Calculated properties

r2SCAN meta-GGA gives Sr₂In₂Bi [Cmmm] a ρ_calc of 6.262 g cm⁻³, an average nearest-neighbor distance ⟨d_NN⟩ of 3.206 Å, a cell length a of 4.810 Å, a b lattice parameter of 16.44 Å, a cell length c of 4.117 Å and an average In-site bond length (9 nearest neighbors) of 3.366 Å.
HSE06 hybrid DFT gives ordered Cd₀.₂₅Hg₀.₂₅Zn₀.₅S [Fmm2] a ρ_calc of 5.228 g cm⁻³ and an average nearest-neighbor distance ⟨d_NN⟩ of 2.412 Å.